Computed values

Compound	Space group	measured	Method	Remark	Result
Zr5Al2C3	R-3m	-	PET-OMAD-S (machine-learned potential)	-	elastic stiffness c44 84.00 GPa; Poisson's ratio from the Hill-averaged bulk and shear moduli 0.226; polycrystalline longitudinal sound velocity 6.468 km/s; aggregate shear-wave velocity VS 3.848 km/s; ΘD (elastic) 502.0 K
Cu3Pt2Co2	R3m	-	MACE-MPA-0 (machine-learned potential)	-	elastic stiffness c44 54.37 GPa; Poisson's ratio from the Hill-averaged bulk and shear moduli 0.327; polycrystalline longitudinal sound velocity 4.621 km/s; aggregate shear-wave velocity VS 2.344 km/s; ΘD (elastic) 331.9 K
Co3NbGe2	P63/mmc	-	MACE-MPA-0 (machine-learned potential)	-	elastic stiffness c44 70.86 GPa; Poisson's ratio from the Hill-averaged bulk and shear moduli 0.334; polycrystalline longitudinal sound velocity 6.009 km/s; aggregate shear-wave velocity VS 3.003 km/s; ΘD (elastic) 428.6 K
Pt4CoFe3	P4/mmm	-	EAM (force field)	-	elastic stiffness c44 90.34 GPa; Poisson's ratio from the Hill-averaged bulk and shear moduli 0.375; polycrystalline longitudinal sound velocity 4.277 km/s; aggregate shear-wave velocity VS 1.915 km/s; ΘD (elastic) 274.5 K
Cu3IrMg4	P4/mmm	-	SevenNet-0 (machine-learned potential)	-	elastic stiffness c44 44.48 GPa; Poisson's ratio from the Hill-averaged bulk and shear moduli 0.385; polycrystalline longitudinal sound velocity 4.229 km/s; aggregate shear-wave velocity VS 1.826 km/s; ΘD (elastic) 246.7 K
Zr3S	P6322	-	DFT-LDA	-	elastic stiffness c44 42.58 GPa; Poisson's ratio from the Hill-averaged bulk and shear moduli 0.351; polycrystalline longitudinal sound velocity 5.440 km/s; aggregate shear-wave velocity VS 2.607 km/s; ΘD (elastic) 318.0 K
PbSi8C	R3m	-	DFT (PBEsol)	-	elastic stiffness c44 27.22 GPa; Poisson's ratio from the Hill-averaged bulk and shear moduli 0.319; polycrystalline longitudinal sound velocity 5.856 km/s; aggregate shear-wave velocity VS 3.021 km/s; ΘD (elastic) 374.2 K
Ga2Cu4HfSc	P4/mmm	-	MACE-MPA-0 (machine-learned potential)	-	elastic stiffness c44 34.07 GPa; Poisson's ratio from the Hill-averaged bulk and shear moduli 0.374; polycrystalline longitudinal sound velocity 3.978 km/s; aggregate shear-wave velocity VS 1.787 km/s; ΘD (elastic) 241.9 K
wurtzite InAs	-	InAs (F-43m): Poisson's ratio = 0.28 (polycrystal), longitudinal speed of sound = 4.35 km/s, transverse speed of sound = 2.35 km/s; InAs (cubic, F-43m): Debye temperature = 251 K; InAs (sphalerite, F-43m): Vickers hardness = 3.3 GPa	PET-OMat-S+D3(BJ) (machine-learned potential)	-	elastic stiffness c44 20.99 GPa; Poisson's ratio from the Hill-averaged bulk and shear moduli 0.298; Vickers hardness (empirical model) 3.718 GPa; polycrystalline longitudinal sound velocity 3.940 km/s; aggregate shear-wave velocity VS 2.115 km/s; ΘD (elastic) 229.9 K
GaHf4GeB2	P-6m2	-	PET-MAD-S 1.6 (machine-learned potential)	-	elastic stiffness c44 96.93 GPa; Poisson's ratio from the Hill-averaged bulk and shear moduli 0.240; polycrystalline longitudinal sound velocity 4.517 km/s; aggregate shear-wave velocity VS 2.643 km/s; ΘD (elastic) 338.4 K
MnNi6In	P4/mmm	-	SevenNet-l3i5 (machine-learned potential)	-	elastic stiffness c44 92.55 GPa; Poisson's ratio from the Hill-averaged bulk and shear moduli 0.312; polycrystalline longitudinal sound velocity 5.166 km/s; aggregate shear-wave velocity VS 2.702 km/s; ΘD (elastic) 394.1 K
AgMn2Sc3	P4/mmm	-	PET-OMat-S (machine-learned potential)	-	elastic stiffness c44 47.55 GPa; Poisson's ratio from the Hill-averaged bulk and shear moduli 0.280; polycrystalline longitudinal sound velocity 4.394 km/s; aggregate shear-wave velocity VS 2.430 km/s; ΘD (elastic) 306.7 K
Al3Cu10Ni	P3m1	-	EAM (force field)	-	elastic stiffness c44 19.05 GPa; Poisson's ratio from the Hill-averaged bulk and shear moduli 0.377; polycrystalline longitudinal sound velocity 3.954 km/s; aggregate shear-wave velocity VS 1.756 km/s; ΘD (elastic) 252.6 K
PdNb5	P4/mmm	-	PET-OMAD-S (machine-learned potential)	-	elastic stiffness c44 32.82 GPa; Poisson's ratio from the Hill-averaged bulk and shear moduli 0.400; polycrystalline longitudinal sound velocity 4.764 km/s; aggregate shear-wave velocity VS 1.945 km/s; ΘD (elastic) 254.3 K
Zn2Mg5Se3Te4	R3m	-	PET-OMAD-S (machine-learned potential)	-	elastic stiffness c44 11.11 GPa; Poisson's ratio from the Hill-averaged bulk and shear moduli 0.349; polycrystalline longitudinal sound velocity 3.836 km/s; aggregate shear-wave velocity VS 1.848 km/s; ΘD (elastic) 202.0 K
MnCoNbSi2	I-4m2	-	r2SCAN meta-GGA	not the ground state; doubtful	elastic stiffness c44 85.08 GPa; orbital magnetic moment of the most magnetic element 0.026 Bohr magnetons; Poisson's ratio from the Hill-averaged bulk and shear moduli 0.305; polycrystalline longitudinal sound velocity 6.553 km/s; aggregate shear-wave velocity VS 3.471 km/s; ΘD (elastic) 484.7 K